{"compound": "homogeneous gas-phase protolytic reaction between B(CH3)3 and HI producing BI(CH3)2 and CH4", "method": "transition-state theory with Eckart tunneling on ωB97M-V//ωB97X-D3(BJ)", "remark": "this method missed its lab check on rates", "log10 of the reaction probability per collision (100 °C, high-pressure limit)": -14.9, "log10 of the reaction probability per collision (200 °C, high-pressure limit)": -12.6, "log10 of the reaction probability per collision (300 °C, high-pressure limit)": -11.1, "log10 of the reaction probability per collision (400 °C, high-pressure limit)": -10.0}
{"compound": "gas-phase oxidative addition Ir(C2H4)Cp + N2H4 → Ir(C2H4)(NH2)2Cp", "method": "ωB97X-D3(BJ)", "Hirshfeld charge on the Ir in the first reactant [e]": 0.16, "N-N distance (reacting bond in the second reactant) [Å]": 1.42, "N-N Mayer bond order (reacting bond in the second reactant)": 1.08, "Hirshfeld charge on the N at the reaction site in the second reactant [e]": -0.23}
{"compound": "baddeleyite (zirconium oxide)", "system": "gallium–nitrogen complex (Ga_Zr–N_O), in its lowest form at each charge", "method": "hybrid DFT (HSE06)", "remark": "the supercell may bias an open shell's anisotropy; not checked against measurements", "transition level above the valence band top at a hydrostatic volume change of -1.5% (+4/+3) [eV]": 0.839, "transition level above the valence band top at a hydrostatic volume change of +1.5% (+4/+3) [eV]": 0.929, "transition level above the valence band top at -2% biaxial strain in the (001) plane (+4/+3) [eV]": 0.934, "transition level above the valence band top at +2% biaxial strain in the (001) plane (+4/+3) [eV]": 0.877, "transition level above the valence band top at -1% strain under uniaxial stress along [100] (+4/+3) [eV]": 0.934, "transition level above the valence band top at +1% strain under uniaxial stress along [100] (+4/+3) [eV]": 0.814}
{"compound": "an isolated pair of neutral Hf and Hg atoms", "system": "lowest electronic state found, spin-unrestricted", "method": "scalar-relativistic r2SCAN", "net number of unpaired spins (1.6 Å apart)": 4, "net number of unpaired spins (1.8 Å apart)": 4, "net number of unpaired spins (2 Å apart)": 4, "net number of unpaired spins (2.2 Å apart)": 2, "net number of unpaired spins (2.4 Å apart)": 2, "net number of unpaired spins (2.6 Å apart)": 2}
{"compound": "cubic nickel monoaluminide (NiAl)", "space_group": "Pm-3m", "system": "migration of the iodine interstitial, at rest I takes a site of Al and pushes that atom out", "method": "r2SCAN+rVV10 on rescaled r2SCAN geometries", "remark": "not checked against measurements; the lowest interstitial has a host atom off its site, which may take a high barrier to reach; the small cell strains the interstitial, raising its energy; the small cell strains the saddle, raising its energy; reaching this path from the most stable site may cost more", "migration barrier for diffusion in three dimensions (without zero-point energy) [eV]": 0.70, "migration barrier for diffusion in three dimensions (with zero-point energy from r2SCAN) [eV]": 0.69}
{"compound": "amorphous Ta60Si15C25", "system": "melt-quenched", "method": "DFT-PBEsol", "remark": "some light atoms bonded to each other; a learned potential made the glass", "typical distance from Si to the nearest Si [Å]": 2.69, "typical distance from Si to the nearest C [Å]": 3.07, "typical distance from Si to the nearest Ta [Å]": 2.54, "typical distance from C to the nearest C [Å]": 2.86, "typical distance from C to the nearest Ta [Å]": 2.12, "typical distance from Ta to the nearest Ta [Å]": 2.82}
{"compound": "polar orthorhombic (Pca21) HfO2 with Al on 6.25% of the cation sites and Mo on 3.12% of the cation sites", "system": "stress-free, one quasi-random Hf29Al2MoO64 cell, uniform polarization reversal through the tetragonal structure", "method": "DFT (LDA)", "remark": "the same calculation in r2SCAN+rVV10 missed its lab check; the tetragonal structure is distorted; real films switch at far lower fields", "intrinsic coercive field from the path's steepest slope (forward) [MV/cm]": 10.1, "intrinsic coercive field from the path's steepest slope (backward) [MV/cm]": 13.5}
{"compound": "alpha-gallium(III) nitride", "system": "lithium–zinc complex (Li_Ga–Zn_Ga), charge -1, spin 1, about Cs symmetry, nucleus: N with 3 Ga at 1.91 to 1.92 Å and 1 Zn at 2.03 Å, 5.32 Å from the atom with the most spin", "method": "r2SCAN on HSE06 geometries", "remark": "in a test radical the isotropic part was over 25% off the all-electron value", "isotropic ¹⁴N hyperfine coupling a [MHz]": 6.01, "axial ¹⁴N hyperfine coupling b (A∥ = a + 2b) [MHz]": 2.48}
{"compound": "a-GaZnO (Ga:Zn = 5:1)", "system": "O atom (bonded to 2 Ga and 1 Zn; 3.27 Å from the defect) at an O vacancy (charge +2; the missing O was bonded to 3 Ga; nearest metals Ga at 2.6 Å, Ga at 2.7 Å, Ga at 2.8 Å, Ga at 3.0 Å and Ga at 3.4 Å)", "method": "HSE06 on r2SCAN geometries", "remark": "such values missed their lab check; a learned potential made the glass; the sign means little, as η is near 1", "quadrupole coupling C_Q of ¹⁷O [MHz]": -5.78}
{"compound": "parallel bilayer of GaSe-type AlSe on SnS2 midway between AbC AbbA and AbC BccB stacking", "system": "sites lettered from the bottom, anions in capitals, strained to a common lattice", "method": "DFT (LDA)", "remark": "not checked against measurements", "energy relative to AbC AbbA stacking [meV per unit cell]": 17.17, "interlayer spacing between the facing atomic planes [Å]": 3.107, "electrostatic potential step (vacuum above minus below) [mV]": 133.6}
{"compound": "Ti(CH3)2Cp2 adsorbed on Si-terminated C54-TiSi2(111) precovered with 8.8 Cl per nm²", "system": "1.82 nm² cell", "method": "optB88-vdW//rev-vdW-DF2", "remark": "the same calculation in rev-vdW-DF2 missed its lab check on clean surfaces; the surface itself rearranges; the layer rearranges into a lower form than its reference; may include a further rebuilding of the surface; it binds differently on the clean surface", "change in adsorption energy from the clean surface (positive if weaker) [eV]": -0.17}
{"compound": "single Zr adatom at a close-packed step of fcc Co(100)", "method": "RPBE", "energy at the step's foot relative to the terrace [eV]": -0.519}
{"compound": "amorphous In-Ga oxide (In:Ga = 1:5)", "system": "Ga atom (bonded to 5 O; 3.33 Å from the defect) at an O vacancy holding one H (charge -1; as H on metal; the missing O was bonded to 1 In and 2 Ga; nearest metals Ga at 1.4 Å, Ga at 1.6 Å, In at 2.4 Å, Ga at 2.9 Å and Ga at 3.4 Å)", "method": "HSE06 on r2SCAN geometries", "remark": "such values missed their lab check; a learned potential made the glass; metals trap two of the electrons, and in HSE06 such forms are almost never as stable as charge +1", "quadrupole coupling C_Q of ⁷¹Ga [MHz]": -17.1}
{"compound": "gaseous Ta(N(CH3)2)4(HCOO)", "method": "ωB97X-D3(BJ)", "dipole moment [D]": 1.39}
{"compound": "aqueous oxidation of a corner Si(OH)-Si linkage in an H-terminated 10-atom Si cluster that represents the (111) surface, by the ClO⁻ ion", "system": "3 further explicit waters, etchant at 1 mol/L, one-step oxidation", "method": "r2SCAN-D4/SMD//B3LYP-D4", "remark": "this method missed its lab check; the change with temperature is unreliable; only the oxidant's O transfer was searched, and its Cl transfer may be much faster", "log10 of the Eyring rate per bond in s⁻¹ (80 °C, 1 mol/L of etchant)": 5.9}
{"compound": "a-Ta2O5 between two TiN(001) contacts (5.2 extra O/nm²)", "system": "O atom (bonded to 2 Ta at 1.87 to 1.92 Å with an angle of 157°; 3.4 Å from the defect's centre; 5.2 Å into the amorphous Ta2O5 from the electrode's outer plane) at N on O's site (2.0 Å into the amorphous Ta2O5 from the electrode's outer plane) in a stack", "method": "PBEsol ΔSCF on r2SCAN geometries", "remark": "atoms' shifts narrowly missed their lab check; one small model of the interface; the oxide's binding energies are probably too high", "core-level O 1s binding energy (from the Fermi level, calibrated to one measured line) [eV]": 530.32}
{"compound": "solution-phase equilibrium [Ca(C2H7O7P2)(H2O)5]⁺ ⇄ [Ca(C2H6O7P2)(H2O)5] + H⁺ (solvent: water)", "system": "ligand, in any protonation state: 1-hydroxyethane-1,1-diphosphonate", "method": "PBE0-D3(BJ)/SMD//B3LYP-D4 with 12 explicit outer waters", "remark": "the same calculation in ωB97M-V/SMD missed its lab check; the method's mean absolute error on like measurements is 2.2 log units", "pKa at 25 °C": 0.4}
{"compound": "monoclinic hafnium dioxide", "space_group": "P21/c", "system": "carbon–scandium complex (C_O–Sc_Hf), charge +1, spin 1, on the O site with 3 Hf at a mean 2.08 Å, about C1 symmetry, nucleus: O with 1 C at 1.32 Å, 1 Sc at 2.19 Å and 2 Hf at 2.32 to 2.76 Å, 1.32 Å from the atom with the most spin", "method": "hybrid DFT (HSE06)", "remark": "the ground state is unsure", "net p spin on the atom (in its PAW sphere) [electrons]": 0.190}
{"compound": "2H-WS2 (space group P63/mmc) doped with 2.3×10²¹ cm⁻³ fluorine occupying 6.25% of the sulfur sites", "system": "bulk layered crystal, periodic array of neutral dopants, at the undoped r2SCAN+rVV10 lattice, site symmetry m", "method": "r2SCAN+rVV10", "remark": "not checked against measurements; another form is close in energy, and other methods may prefer it", "mean linear lattice strain if the cell were freed [%]": -0.279, "lattice strain along c if the cell were freed [%]": -0.304, "lattice strain perpendicular to c if the cell were freed [%]": -0.266, "linear lattice strain per dopant density [Å³]": -1.21, "computed change in the band gap from the dopants' lattice strain alone [eV]": -0.013}
{"compound": "amorphous In-Ga oxide (In:Ga = 1:2)", "system": "O atom (bonded to 2 In and 2 Ga; to 2 In and 1 Ga without the defect; 2.43 Å from the defect) at an O vacancy holding one H (charge +1; as H on metal; the missing O was bonded to 1 In and 3 Ga; nearest metals Ga at 1.9 Å, Ga at 1.9 Å, Ga at 2.4 Å, In at 2.7 Å and Ga at 3.2 Å)", "method": "DFT (r2SCAN)", "remark": "not checked against measurements; a learned potential made the glass; without the cell's charged background, about 0.2 eV higher per unit of positive charge; with the core hole its sign may differ", "initial-state O 1s binding-energy shift (relative to its element's mean in the defect-free film) [eV]": 0.24, "initial-state O 1s binding-energy shift (relative to the same atom without the defect) [eV]": 0.37}
{"compound": "ceria (CeO2)", "space_group": "Fm-3m", "system": "Bi on Ce's site", "method": "DD-RSH-CAM", "remark": "a charge may not be stable; this method missed its lab check on levels", "zero phonon line (electron capture at charge 0) [eV]": 3.42, "relaxation energy (electron capture at charge 0) [eV]": 1.07, "mean phonon energy (electron capture at charge 0) [meV]": 54, "lower bound on the Huang Rhys factor (electron capture at charge 0)": 20.1, "classical barrier to nonradiative capture (electron capture at charge 0) [eV]": 1.28, "emission peak if radiative (electron capture at charge 0) [eV]": 2.35}
{"compound": "amorphous indium gallium zinc oxide with an atomic ratio of In:Ga:Zn = 5:1:3", "system": "O atom (bonded to 4 In at 2.15 to 2.39 Å), defect-free, quenched sample 5", "method": "LAK on r2SCAN geometries", "remark": "such values missed their lab check; a learned potential made the glass", "quadrupole coupling C_Q of ¹⁷O [MHz]": 2.57}
{"compound": "α-cristobalite SiO2(101) with 4.9 single silanols per nm²", "system": "band of the torsion of OH bonded to Si (mixed with the bend of OH bonded to Si; the higher in wavenumber of 2 such; one mode per cell) at the reacting site after the step Hf-O-H* + SiH(NMe2)3 → Hf-O-SiH(NMe2)2* + HNMe2 (earlier: HfCl4 binds at O-H and loses Cl as HCl, then H2O replaces the grafted group's Cl with OH, releasing HCl (three times)), 1.6 nm² cell", "method": "r2SCAN+rVV10", "remark": "the product may have lower forms", "share of the named motion in the band [%]": 51}
{"compound": "adsorbate-free rutile-type SnO2(110)", "system": "ordered monolayer of the phosphonic acid C11H26NO3P (R-PO(OH)2 → RPO3H* + H*, R = 11-aminoundecyl, H* on a surface anion)", "method": "rev-vdW-DF2", "remark": "this kind of calculation missed its lab check; sensitive to the slab's thickness; at one density or more, not every molecule is bonded to the surface; at one density or more, a proton has passed between the heads, so the equation gives their average form; at one density or more, protons moved, so the layer isn't quite the equation's product", "packing density with the lowest energy per molecule (out of 2.33, 3.11 and 4.66) [molecules/nm²]": 2.33}
{"compound": "Si3H8* + Cl* → SiH3SiH2SiH2* + HCl* on Mo3Si(110) (Si termination, precovered with 8.9 Cl per nm²)", "system": "1.35 nm² cell", "method": "RPBE//rev-vdW-DF2", "remark": "the surface itself rearranges; the layer rearranges into a higher form than its reference, and a lower one may exist; an adsorbed state may be short-lived; the barrier may be too high, as the path starts above the reactants' lowest state", "reverse activation barrier from the separately adsorbed products [eV]": 4.53}
{"compound": "amorphous InGaZnO4", "system": "Zn atom (bonded to 4 O; to 5 O without the defect; 2.36 Å from the defect) at an O vacancy (charge +2; the missing O was bonded to 1 In and 2 Zn; nearest metals Zn at 2.0 Å, In at 2.2 Å, Zn at 2.4 Å, Ga at 2.7 Å and Ga at 2.7 Å)", "method": "DFT (r2SCAN)", "remark": "not checked against measurements; a learned potential made the glass; without the cell's charged background, about 0.2 eV higher per unit of positive charge; with the core hole its sign may differ", "initial-state Zn 1s binding-energy shift (relative to its element's mean in the defect-free film) [eV]": 0.28, "initial-state Zn 1s binding-energy shift (relative to the same atom without the defect) [eV]": 0.32}
{"compound": "the gas-phase ligand exchange WH3Br2 + AlH3 → WH4Br + AlH2Br", "method": "collision-limit rate theory on PW6B95-D3(BJ)//ωB97X-D3(BJ)", "remark": "not checked against measurements; no saddle was found, and the real rate may be far lower; the pair may be trapped as a complex; strong spin-orbit coupling is left out", "log10 of an upper bound on the rate constant in cm³ molecule⁻¹ s⁻¹ (100 °C, high-pressure limit)": -9.4, "log10 of an upper bound on the rate constant in cm³ molecule⁻¹ s⁻¹ (200 °C, high-pressure limit)": -9.4, "log10 of an upper bound on the rate constant in cm³ molecule⁻¹ s⁻¹ (300 °C, high-pressure limit)": -9.3, "log10 of an upper bound on the rate constant in cm³ molecule⁻¹ s⁻¹ (400 °C, high-pressure limit)": -9.3}
{"compound": "amorphous indium gallium zinc oxide with an atomic ratio of In:Ga:Zn = 5:1:6", "system": "metal atom (of those within 4 Å) whose 1s level changes most at an O vacancy (charge +2)", "method": "HSE06 ΔSCF on r2SCAN geometries", "remark": "not checked against measurements; a learned potential made the glass; some sites aren't minima in HSE06; some sites include a lasting rearrangement of the glass", "scatter (1σ) of the core-level In 3d binding-energy shift (over 14 sites where that is In) [eV]": 0.26}
{"compound": "Si(110) surface with each topmost Si atom bonded to one H atom", "system": "etch step (*Si)SiF3 → *SiF + SiF2(g) (SiF2 leaving; once the site has reacted with 2 HF), 1.25 nm² cell", "method": "HSE06-D3(BJ)//r2SCAN+rVV10 with a ωB97M-V cluster correction", "remark": "not checked against measurements; may include the relief of strain in an etched pit", "reaction energy (to the adsorbed products, before desorption) [eV]": 0.42}
{"compound": "C dangling bond (backed by three C, a C on a Si site of the top layer) with added CH3 near the interface of SiO2 on the polar faces of 4H-SiC (model 4)", "system": "1.1 Å into the 4H-SiC from interface 1, the Si face, (0001), of 4H-SiC against SiO2", "method": "HISS", "remark": "one site in one model; shallow levels aren't counted; a lower structure may be missing; its depth differs with its charge", "stable charge across the gap of 4H-SiC [e]": 0.00}
{"compound": "the aqueous cleavage of the Si-Ge bond of Si(GeH3)(OH)F-GeH3 (a cluster model of SiGe) by F⁻", "system": "3 further explicit waters, etchant at 1 mol/L, associative path", "method": "B3LYP-D4/C-PCM", "remark": "this method missed its lab check; ωB97M-V's barriers for Ge and SiGe are far above those from measured etch rates", "Gibbs energy rise at 25 °C (between the two points that set ωB97M-V's barrier) [kJ/mol]": 49.9}
{"compound": "Ru(Me-amd)(CO) adsorbed on Al/Ru-terminated RuAl(110)", "system": "Me-amd: N,N'-dimethylacetamidinate", "method": "rev-vdW-DF2", "remark": "this method missed its lab check", "formation energy (against Ru(s), CH4(g), NH3(g), H2O(g) and H2(g)) [eV]": 4.79}